{"compound": "Pt7ZnGe2", "space_group": "I4/mmm", "method": "DFT-r2SCAN", "absorption cross section per particle volume (C_abs/V) for a small sphere immersed in water, 400 to 700 nm [μm²/μm³]": 14, "absorption cross section per particle volume (C_abs/V) for a small sphere immersed in water, 700 to 1350 nm [μm²/μm³]": 3.8}
{"compound": "orthorhombic Ba3 Ga5", "space_group": "Cmcm", "method": "DFT-r2SCAN", "absorption cross section per particle volume (C_abs/V) for a small sphere immersed in water, 400 to 700 nm [μm²/μm³]": 14, "absorption cross section per particle volume (C_abs/V) for a small sphere immersed in water, 700 to 1350 nm [μm²/μm³]": 6.0}
{"compound": "orthorhombic Cu4 Ga3 Mg2", "space_group": "Cmce", "method": "DFT-r2SCAN", "absorption cross section per particle volume (C_abs/V) for a small sphere immersed in water, 400 to 700 nm [μm²/μm³]": 14, "absorption cross section per particle volume (C_abs/V) for a small sphere immersed in water, 700 to 1350 nm [μm²/μm³]": 2.7}
{"compound": "SrY12Ni6", "space_group": "Im-3", "method": "DFT-r2SCAN", "absorption cross section per particle volume (C_abs/V) for a small sphere immersed in water, 400 to 700 nm [μm²/μm³]": 19, "absorption cross section per particle volume (C_abs/V) for a small sphere immersed in water, 700 to 1350 nm [μm²/μm³]": 5.6}
{"compound": "tetragonal Au3 Zr2", "space_group": "P4/nmm", "method": "DFT-r2SCAN", "absorption cross section per particle volume (C_abs/V) for a small sphere immersed in water, 400 to 700 nm [μm²/μm³]": 12, "absorption cross section per particle volume (C_abs/V) for a small sphere immersed in water, 700 to 1350 nm [μm²/μm³]": 4.9}
{"compound": "monoclinic Ag3 Au1 La1", "space_group": "P2_1/m", "method": "DFT-r2SCAN", "absorption cross section per particle volume (C_abs/V) for a small sphere immersed in water, 400 to 700 nm [μm²/μm³]": 26, "absorption cross section per particle volume (C_abs/V) for a small sphere immersed in water, 700 to 1350 nm [μm²/μm³]": 5.4}
{"compound": "monoclinic C3 Ti1 V2", "space_group": "C2/m", "method": "DFT-r2SCAN", "absorption cross section per particle volume (C_abs/V) for a small sphere immersed in water, 400 to 700 nm [μm²/μm³]": 11, "absorption cross section per particle volume (C_abs/V) for a small sphere immersed in water, 700 to 1350 nm [μm²/μm³]": 7.5}
{"compound": "cubic Co3 Rh1", "space_group": "Pm-3m", "method": "DFT-r2SCAN", "absorption cross section per particle volume (C_abs/V) for a small sphere immersed in water, 400 to 700 nm [μm²/μm³]": 12, "absorption cross section per particle volume (C_abs/V) for a small sphere immersed in water, 700 to 1350 nm [μm²/μm³]": 4.0}
{"compound": "Hf2ZrIr2In3", "space_group": "Amm2", "method": "DFT-r2SCAN", "absorption cross section per particle volume (C_abs/V) for a small sphere immersed in water, 400 to 700 nm [μm²/μm³]": 13, "absorption cross section per particle volume (C_abs/V) for a small sphere immersed in water, 700 to 1350 nm [μm²/μm³]": 4.1}
{"compound": "rhombohedral C1 N3 O4 Y8", "space_group": "R-3m", "method": "DFT-r2SCAN", "absorption cross section per particle volume (C_abs/V) for a small sphere immersed in water, 400 to 700 nm [μm²/μm³]": 26, "absorption cross section per particle volume (C_abs/V) for a small sphere immersed in water, 700 to 1350 nm [μm²/μm³]": 29}
{"compound": "Ca4Ni3Ga", "space_group": "Pmm2", "method": "DFT-r2SCAN", "absorption cross section per particle volume (C_abs/V) for a small sphere immersed in water, 400 to 700 nm [μm²/μm³]": 22, "absorption cross section per particle volume (C_abs/V) for a small sphere immersed in water, 700 to 1350 nm [μm²/μm³]": 7.1}
{"compound": "hexagonal Ag1 Au1 Sr1", "space_group": "P-6m2", "method": "DFT-r2SCAN", "absorption cross section per particle volume (C_abs/V) for a small sphere immersed in water, 400 to 700 nm [μm²/μm³]": 35, "absorption cross section per particle volume (C_abs/V) for a small sphere immersed in water, 700 to 1350 nm [μm²/μm³]": 12}
{"compound": "tetragonal Al1 Ba1 Ge2 Mg1", "space_group": "I-4m2", "method": "DFT-r2SCAN", "absorption cross section per particle volume (C_abs/V) for a small sphere immersed in water, 400 to 700 nm [μm²/μm³]": 9.4, "absorption cross section per particle volume (C_abs/V) for a small sphere immersed in water, 700 to 1350 nm [μm²/μm³]": 5.5}
{"compound": "tetragonal Ca2 Ge3 Ni4 Zn1", "space_group": "P-4m2", "method": "DFT-r2SCAN", "absorption cross section per particle volume (C_abs/V) for a small sphere immersed in water, 400 to 700 nm [μm²/μm³]": 28, "absorption cross section per particle volume (C_abs/V) for a small sphere immersed in water, 700 to 1350 nm [μm²/μm³]": 5.8}
{"compound": "cubic Ga12 Sn1 Y4", "space_group": "Im-3m", "method": "DFT-r2SCAN", "absorption cross section per particle volume (C_abs/V) for a small sphere immersed in water, 400 to 700 nm [μm²/μm³]": 10, "absorption cross section per particle volume (C_abs/V) for a small sphere immersed in water, 700 to 1350 nm [μm²/μm³]": 2.7}
{"compound": "Mg8NiIr2", "space_group": "C2/m", "method": "DFT-r2SCAN", "absorption cross section per particle volume (C_abs/V) for a small sphere immersed in water, 400 to 700 nm [μm²/μm³]": 18, "absorption cross section per particle volume (C_abs/V) for a small sphere immersed in water, 700 to 1350 nm [μm²/μm³]": 4.6}
{"compound": "cubic Ag1 La1 Mg1 Y1", "space_group": "F-43m", "method": "DFT-r2SCAN", "absorption cross section per particle volume (C_abs/V) for a small sphere immersed in water, 400 to 700 nm [μm²/μm³]": 23, "absorption cross section per particle volume (C_abs/V) for a small sphere immersed in water, 700 to 1350 nm [μm²/μm³]": 7.0}
{"compound": "CaLaInGa", "space_group": "F-43m", "method": "DFT-r2SCAN", "absorption cross section per particle volume (C_abs/V) for a small sphere immersed in water, 400 to 700 nm [μm²/μm³]": 17, "absorption cross section per particle volume (C_abs/V) for a small sphere immersed in water, 700 to 1350 nm [μm²/μm³]": 6.0}
{"compound": "ErAuAl", "space_group": "Pnma", "method": "DFT-r2SCAN", "absorption cross section per particle volume (C_abs/V) for a small sphere immersed in water, 400 to 700 nm [μm²/μm³]": 21, "absorption cross section per particle volume (C_abs/V) for a small sphere immersed in water, 700 to 1350 nm [μm²/μm³]": 5.7}
{"compound": "orthorhombic Cu1 Hf1 S4 Sn1", "space_group": "Imma", "method": "DFT-r2SCAN", "absorption cross section per particle volume (C_abs/V) for a small sphere immersed in water, 400 to 700 nm [μm²/μm³]": 11, "absorption cross section per particle volume (C_abs/V) for a small sphere immersed in water, 700 to 1350 nm [μm²/μm³]": 3.3}
{"compound": "Y5PS5", "space_group": "C2/m", "method": "DFT-r2SCAN", "absorption cross section per particle volume (C_abs/V) for a small sphere immersed in water, 400 to 700 nm [μm²/μm³]": 7.1, "absorption cross section per particle volume (C_abs/V) for a small sphere immersed in water, 700 to 1350 nm [μm²/μm³]": 28}
{"compound": "tetragonal Au1 Cu2 Y3", "space_group": "P4/mmm", "method": "DFT-r2SCAN", "absorption cross section per particle volume (C_abs/V) for a small sphere immersed in water, 400 to 700 nm [μm²/μm³]": 30, "absorption cross section per particle volume (C_abs/V) for a small sphere immersed in water, 700 to 1350 nm [μm²/μm³]": 6.1}
{"compound": "hexagonal B1 Li1 Pt3", "space_group": "P-62m", "method": "DFT-r2SCAN", "absorption cross section per particle volume (C_abs/V) for a small sphere immersed in water, 400 to 700 nm [μm²/μm³]": 17, "absorption cross section per particle volume (C_abs/V) for a small sphere immersed in water, 700 to 1350 nm [μm²/μm³]": 4.4}
{"compound": "tetragonal Fe1 Ge1 Mn2 N1", "space_group": "P4/mmm", "method": "DFT-r2SCAN", "absorption cross section per particle volume (C_abs/V) for a small sphere immersed in water, 400 to 700 nm [μm²/μm³]": 16, "absorption cross section per particle volume (C_abs/V) for a small sphere immersed in water, 700 to 1350 nm [μm²/μm³]": 4.9}
{"compound": "orthorhombic Ga1 Hf4 Zn3", "space_group": "Pmmm", "method": "DFT-r2SCAN", "absorption cross section per particle volume (C_abs/V) for a small sphere immersed in water, 400 to 700 nm [μm²/μm³]": 15, "absorption cross section per particle volume (C_abs/V) for a small sphere immersed in water, 700 to 1350 nm [μm²/μm³]": 4.9}
{"compound": "tetragonal Ni2 Pd1 Zn3", "space_group": "P4/mmm", "method": "DFT-r2SCAN", "absorption cross section per particle volume (C_abs/V) for a small sphere immersed in water, 400 to 700 nm [μm²/μm³]": 24, "absorption cross section per particle volume (C_abs/V) for a small sphere immersed in water, 700 to 1350 nm [μm²/μm³]": 5.3}
{"compound": "Y3V2N6", "space_group": "I4/mmm", "method": "DFT-r2SCAN", "absorption cross section per particle volume (C_abs/V) for a small sphere immersed in water, 400 to 700 nm [μm²/μm³]": 10, "absorption cross section per particle volume (C_abs/V) for a small sphere immersed in water, 700 to 1350 nm [μm²/μm³]": 5.9}
{"compound": "LaCoGa2", "space_group": "Cmcm", "method": "DFT-r2SCAN", "absorption cross section per particle volume (C_abs/V) for a small sphere immersed in water, 400 to 700 nm [μm²/μm³]": 14, "absorption cross section per particle volume (C_abs/V) for a small sphere immersed in water, 700 to 1350 nm [μm²/μm³]": 5.7}
{"compound": "tetragonal Ge1 La2 Pd5", "space_group": "I4mm", "method": "DFT-r2SCAN", "absorption cross section per particle volume (C_abs/V) for a small sphere immersed in water, 400 to 700 nm [μm²/μm³]": 16, "absorption cross section per particle volume (C_abs/V) for a small sphere immersed in water, 700 to 1350 nm [μm²/μm³]": 4.6}
{"compound": "tetragonal Ca1 In1", "space_group": "I4/mmm", "method": "DFT-r2SCAN", "absorption cross section per particle volume (C_abs/V) for a small sphere immersed in water, 400 to 700 nm [μm²/μm³]": 23, "absorption cross section per particle volume (C_abs/V) for a small sphere immersed in water, 700 to 1350 nm [μm²/μm³]": 5.3}
{"compound": "orthorhombic Pd1 Se4 Te2", "space_group": "Cmmm", "method": "r²SCAN+rVV10", "absorption cross section per particle volume (C_abs/V) for a small sphere immersed in water, 400 to 700 nm [μm²/μm³]": 15, "absorption cross section per particle volume (C_abs/V) for a small sphere immersed in water, 700 to 1350 nm [μm²/μm³]": 2.4}
{"compound": "rhombohedral Ba2 In2 Mg15", "space_group": "R-3m", "method": "DFT-r2SCAN", "absorption cross section per particle volume (C_abs/V) for a small sphere immersed in water, 400 to 700 nm [μm²/μm³]": 11, "absorption cross section per particle volume (C_abs/V) for a small sphere immersed in water, 700 to 1350 nm [μm²/μm³]": 2.5}